Calculated properties

DFT (PBEsol) predicts that the (001) surface of CrSi [P213] (9.1 Å film) (remark: doubtful) has a surface energy σ of 2.54 J/m2. SevenNet-l3i5 (machine-learned potential) gives the (100) surface of LiBGeO4 [I-4] (11.4 Å film) a surface energy σ of 1.37 J/m2. DFT (PBEsol) predicts that the (101̄0) MgZnO₂ surface [R3̄m, #166] (4.3 Å film) has a surface energy σ of 1.95 J/m2. SevenNet-0 (machine-learned potential) predicts that the (112̄0) AlB₂P₂Sb surface [P3m1, #156] (3.6 Å film) has a surface energy σ of 0.47 J/m2. PET-OMat-S (machine-learned potential) gives the (11-20) surface of CdNiSe2 [R3m] (8.2 Å film) a surface energy σ of 0.25 J/m2. r2SCAN meta-GGA gives the (101̄1) hR3-calcium disilicide surface (9.7 Å film) (remark: doubtful: it includes the strain energy of another functional's geometry) a surface energy σ of 1.06 J/m2. MACE-MPA-0+D3(BJ) (machine-learned potential) gives the (001) yttrium orthoniobate surface [P2/c, #13] (7.9 Å film) a surface energy σ of 1.12 J/m2. RPBE gives the (112̄0) Li₂AuAlAs₂ surface [R3m, #160] (4.3 Å film) (remark: doubtful: it includes the strain energy of another functional's geometry) a surface energy σ of 0.21 J/m2. RPBE gives the (111) Pt₃Al surface [Pm3̄m, #221] (4.5 Å film) (remark: doubtful: it includes the strain energy of another functional's geometry) a surface energy σ of 1.35 J/m2. PET-OMAD-S (machine-learned potential) gives the (112̄0) CuPt-ordered InGaAs₂ surface (8.4 Å film) a surface energy σ of 0.52 J/m2. r2SCAN meta-GGA predicts that the (010) GeSiO₄ surface [Cmmm, #65] (12.4 Å film) (remark: doubtful: it includes the strain energy of another functional's geometry) has a surface energy σ of 1.28 J/m2. r2SCAN meta-GGA predicts that the (112̄0) Sn₃SeTe₂ surface [P3̄m1, #164] (8.9 Å film) (remark: doubtful: it includes the strain energy of another functional's geometry) has a surface energy σ of 0.22 J/m2. vdW-DF-C09 predicts that the (100) surface of RuCuAl4 [I422] (6.0 Å film) (remark: doubtful: it includes the strain energy of another functional's geometry) has a surface energy σ of 2.04 J/m2. MEAM (force field) gives the (0001) CoNi₃ surface [P6₃/mmc, #194] (6.0 Å film) a surface energy σ of 1.61 J/m2. DFT (PBEsol) predicts that the (010) FeCoNi surface [Imm2, #44] (5.3 Å film) has a surface energy σ of 2.82 J/m2. DFT (PBEsol) gives the (100) NaInSeTe surface [C2/m, #12] (8.0 Å film) a surface energy σ of 0.15 J/m2. vdW-DF-cx predicts that the (100) hafnium(IV) oxide surface [P4₂/nmc, #137] (19.7 Å film) (remark: doubtful: it includes the strain energy of another functional's geometry) has a surface energy σ of 1.67 J/m2. DFT (PBEsol) gives the (112̄0) alpha-nickel sulphide surface [P6₃/mmc, #194] (5.1 Å film) a surface energy σ of 0.66 J/m2. MACE-MPA-0 (machine-learned potential) gives the (001) W₂MoSi₆ surface [C2/m, #12] (17.9 Å film) a surface energy σ of 2.60 J/m2. rev-vdW-DF2+U gives the (100) TiIrO₄ surface [Cmmm, #65] (12.8 Å film) (remark: doubtful: it includes the strain energy of another functional's geometry) a surface energy σ of 1.66 J/m2. MACE-MPA-0+D3(BJ) (machine-learned potential) predicts that the (100) monoclinic gallium sesquioxide surface (17.9 Å film) has a surface energy σ of 0.73 J/m2. DFT (PBE) gives the (010) ZrPtSi surface [Pnma, #62] (3.9 Å film) a surface energy σ of 2.10 J/m2. rVV10 predicts that the (001) monoclinic zinc tungsten oxide surface (10.0 Å film) (remark: doubtful: it includes the strain energy of another functional's geometry) has a surface energy σ of 1.24 J/m2. DFT-LDA gives the (010) surface of Ca2Si2As3Br3 [Cm] (8.2 Å film) (remark: doubtful: it includes the strain energy of another functional's geometry) a surface energy σ of 0.27 J/m2.